Calculated properties

Formula & Symmetry & System & Theory & Workfunction [eV] & experiment \\
\hline
Au & Fm-3m & (311) surface, 3.7 Å film & DFT-PBE & 5.2 & Au (Fm-3m): work function 5.1 eV (approximate) \\
CuAl & - & film, in (110) orientation,, thickness ≈ 14 Å & DFT (LDA) & 4.7 & - \\
NiCoAs2 & P-3m1 & (11-20) surface, thickness t = 3.6 Å & vdW-DF-C09 & 4.9 & - \\
CsCl-type CdSc & - & (110) surface, thickness t = 12.3 Å & DFT-PBE & 3.8 & - \\